YAuSe₂ [C2/m]
functional: PBEsol
computed direct band gap: 2.046 eV

Co₃RhSi₈ [Pm3̄m]
functional: r2SCAN+rVV10
computed band gap E_g: 0.00 eV

dilithium oxide [P4₂/mnm], ε = +1.5% along [100], all other strain components zero
functional: HSE12s
computed direct band gap: 5.388 eV

Al₆N₅P [P31m], +1.2% (0001) biaxial strain
functional: LAK
E(ε) − E(0): 4.168 meV per atom
⟨σ_∥⟩ (tension positive): 4.704 GPa

LaSc₂Mg₃ [P4/mmm]
functional: r2SCAN
formation enthalpy: -0.06 eV/atom

HfNF [R3̄m]
functional: HLE17
hole effective mass (harmonic mean over directions): 1.446 m_e

famatinite-type In₀.₇₅Ga₀.₂₅As [I4̄2m]
functional: LDA
V/N: 25.9 Å3/atom

rutile VO2 [P42/mnm]
functional: r2SCAN+SOC
DOS within ~0.2 eV of E_F: 0.457 states/eV per atom
largest atomic spin magnetic moment: 1.113 Bohr magnetons
largest absolute orbital contribution to an atom's magnetic moment: 0.022 Bohr magnetons

Ga₂TaNbO₈ [Cm]
functional: PBEsol
static dielectric constant κ: 14.9

Nb₅Ga [P2/m]
functional: HISS
DOS within ~0.2 eV of E_F: 0.720 states/eV per atom

Ti₈Fe₂ZnCd [I4/mmm], ε_[001] = -0.75%, uniaxial
functional: HISS
DOS within ~0.4 eV of E_F: 0.467 states/eV per atom
E(ε) − E(0): 0.246 meV per atom
applied uniaxial stress (σ > 0 for tension): -0.726 GPa

TaNi [P4/mmm]
functional: PET-OMat-S (machine-learned potential)
lowest Γ-point phonon frequency excluding acoustic modes (imaginary reported as negative): 161.0 cm^-1

Mg₂SiGeAs₄ [I4̄]
functional: r2SCAN
V/N: 24.0 Å3/atom

Co₄P₄Se₃S [R3]
functional: optPBE-vdW
hole effective mass (harmonic mean over directions): 0.466 m_e
excess enthalpy over a mechanical mixture of P213 CoPS and P213 CoPSe: 10.69 meV per atom

MgHg₄S₃Te₂ [R3m]
functional: HSE06
formation enthalpy: -0.37 eV/atom

SrClBr [R3̄m], (112̄0) in-plane biaxial strain of +1%, no out-of-plane cell relaxation
functional: r2SCAN
average nearest-neighbor distance ⟨d_NN⟩: 3.042 angstrom
shortest Cl–neighbor distance in the first coordination shell: 2.986 angstrom
longest Cl bond length in the first coordination shell: 3.116 angstrom

Ta2ZnAl [Amm2], +3% biaxial strain in the (001) plane
functional: PBEsol
computed band gap E_g: 0.00 eV

Sc₂CrS₄ [C2/m]
functional: r2SCAN
V/N: 20.0 Å3/atom

TaTiRu10 [Imm2]
functional: HSE06
DOS within ~0.4 eV of E_F: 0.820 states/eV per atom

Cd₂Be₃S₃Se₂ [R3m]
functional: Hartree-Fock
lowest Γ-point phonon frequency excluding acoustic modes (imaginary reported as negative): 36.10 cm^-1

AgAl₅ [P4/mmm]
functional: r2SCAN+SOC
V/N: 16.1 Å3/atom

lead diselenide [I4/mcm], under an applied pressure of 0.5 GPa
functional: r2SCAN
V/N: 27.0 Å3/atom

Pb2CdI6 [P-31m], -2.25% biaxial strain in the (0001) plane
functional: LDA
computed direct band gap: 2.459 eV

Hf8CuRuRh2 [I4/mmm]
functional: r2SCAN
V/N: 18.5 Å3/atom